With scalar-relativistic r2SCAN, we obtain for a single gas-phase pair of neutral Zn and Tl atoms (lowest-energy electronic state found) a highest occupied molecular orbital (HOMO) energy at r = 2.4 Å of -3.49 eV and a highest occupied molecular orbital (HOMO) energy at r = 2.6 Å of -3.35 eV.
With scalar-relativistic r2SCAN, we obtain for a single gas-phase pair of neutral Na and Xe atoms (lowest-energy electronic state found) (remark: the basis may hold a barely bound electron too tightly) a highest occupied molecular orbital (HOMO) energy at r = 0.35 Å of -0.86 eV.
With scalar-relativistic r2SCAN, we obtain for an isolated pair of neutral He and Na atoms (lowest electronic state found) a highest occupied molecular orbital (HOMO) energy at r = 0.25 Å of -3.71 eV, a highest occupied molecular orbital (HOMO) energy at r = 0.3 Å of -3.58 eV, a highest occupied molecular orbital (HOMO) energy at r = 0.35 Å of -3.48 eV, a highest occupied molecular orbital (HOMO) energy at r = 0.4 Å of -3.41 eV, a highest occupied molecular orbital (HOMO) energy at r = 0.45 Å of -3.34 eV and a highest occupied molecular orbital (HOMO) energy at r = 0.5 Å of -3.26 eV.
Calculations on an isolated pair of neutral Fe and Ge atoms (lowest electronic state found) with scalar-relativistic r2SCAN yield a highest occupied molecular orbital (HOMO) energy at r = 0.25 Å of -5.09 eV, a highest occupied molecular orbital (HOMO) energy at r = 0.3 Å of -4.43 eV, a highest occupied molecular orbital (HOMO) energy at r = 0.35 Å of -4.82 eV, a highest occupied molecular orbital (HOMO) energy at r = 0.4 Å of -5.71 eV, a highest occupied molecular orbital (HOMO) energy at r = 0.45 Å of -5.79 eV and a highest occupied molecular orbital (HOMO) energy at r = 0.5 Å of -5.76 eV.
Calculations on an isolated pair of neutral Cs and Hg atoms (lowest electronic state found) with scalar-relativistic r2SCAN yield a highest occupied molecular orbital (HOMO) energy at r = 0.4 Å of -3.84 eV, a highest occupied molecular orbital (HOMO) energy at r = 0.45 Å of -4.21 eV, a highest occupied molecular orbital (HOMO) energy at r = 0.5 Å of -4.11 eV, a highest occupied molecular orbital (HOMO) energy at r = 0.6 Å of -4.03 eV, a highest occupied molecular orbital (HOMO) energy at r = 0.7 Å of -2.02 eV and a highest occupied molecular orbital (HOMO) energy at r = 0.8 Å of -3.28 eV.
Calculations on an isolated pair of neutral Be and Lu atoms (lowest electronic state found) with scalar-relativistic r2SCAN yield a highest occupied molecular orbital (HOMO) energy at r = 1 Å of -3.88 eV, a highest occupied molecular orbital (HOMO) energy at r = 1.1 Å of -3.96 eV, a highest occupied molecular orbital (HOMO) energy at r = 1.2 Å of -3.99 eV, a highest occupied molecular orbital (HOMO) energy at r = 1.3 Å of -3.97 eV, a highest occupied molecular orbital (HOMO) energy at r = 1.4 Å of -3.87 eV and a highest occupied molecular orbital (HOMO) energy at r = 1.5 Å of -3.67 eV.
With scalar-relativistic r2SCAN, we obtain for a single gas-phase pair of neutral Na and Rh atoms (lowest-energy electronic state found) a highest occupied molecular orbital (HOMO) energy at r = 0.5 Å of -5.67 eV, a highest occupied molecular orbital (HOMO) energy at r = 0.6 Å of -5.34 eV, a highest occupied molecular orbital (HOMO) energy at r = 0.7 Å of -5.60 eV, a highest occupied molecular orbital (HOMO) energy at r = 0.8 Å of -4.75 eV, a highest occupied molecular orbital (HOMO) energy at r = 0.9 Å of -4.22 eV and a highest occupied molecular orbital (HOMO) energy at r = 1 Å of -4.25 eV.
Calculations on a single gas-phase pair of neutral Zn and W atoms (lowest-energy electronic state found) with scalar-relativistic r2SCAN yield a highest occupied molecular orbital (HOMO) energy at r = 2.4 Å of -4.37 eV.
Calculations on a single gas-phase pair of neutral He and I atoms (lowest-energy electronic state found) with scalar-relativistic r2SCAN yield a highest occupied molecular orbital (HOMO) energy at r = 0.35 Å of -2.09 eV, a highest occupied molecular orbital (HOMO) energy at r = 0.4 Å of -1.87 eV, a highest occupied molecular orbital (HOMO) energy at r = 0.45 Å of -1.84 eV, a highest occupied molecular orbital (HOMO) energy at r = 0.5 Å of -2.10 eV, a highest occupied molecular orbital (HOMO) energy at r = 0.6 Å of -2.58 eV and a highest occupied molecular orbital (HOMO) energy at r = 0.7 Å of -2.93 eV.
With scalar-relativistic r2SCAN, we obtain for a single gas-phase pair of neutral Ga and Sb atoms (lowest-energy electronic state found) a highest occupied molecular orbital (HOMO) energy at r = 0.3 Å of -4.88 eV, a highest occupied molecular orbital (HOMO) energy at r = 0.35 Å of -3.16 eV, a highest occupied molecular orbital (HOMO) energy at r = 0.4 Å of -3.62 eV, a highest occupied molecular orbital (HOMO) energy at r = 0.45 Å of -1.56 eV, a highest occupied molecular orbital (HOMO) energy at r = 0.5 Å of -2.51 eV and a highest occupied molecular orbital (HOMO) energy at r = 0.6 Å of -2.32 eV.
Calculations on an isolated pair of neutral Au and Hg atoms (lowest electronic state found) with scalar-relativistic r2SCAN yield a highest occupied molecular orbital (HOMO) energy at r = 0.45 Å of -4.05 eV, a highest occupied molecular orbital (HOMO) energy at r = 0.5 Å of -4.20 eV, a highest occupied molecular orbital (HOMO) energy at r = 0.6 Å of -1.99 eV, a highest occupied molecular orbital (HOMO) energy at r = 0.7 Å of -2.25 eV, a highest occupied molecular orbital (HOMO) energy at r = 0.8 Å of -2.92 eV and a highest occupied molecular orbital (HOMO) energy at r = 0.9 Å of -4.18 eV.
Calculations on a single gas-phase pair of neutral Zn and Ru atoms (lowest-energy electronic state found) with scalar-relativistic r2SCAN yield a highest occupied molecular orbital (HOMO) energy at r = 0.3 Å of -4.48 eV, a highest occupied molecular orbital (HOMO) energy at r = 0.35 Å of -4.64 eV, a highest occupied molecular orbital (HOMO) energy at r = 0.4 Å of -4.64 eV, a highest occupied molecular orbital (HOMO) energy at r = 0.45 Å of -4.68 eV, a highest occupied molecular orbital (HOMO) energy at r = 0.5 Å of -3.53 eV and a highest occupied molecular orbital (HOMO) energy at r = 0.6 Å of -4.71 eV.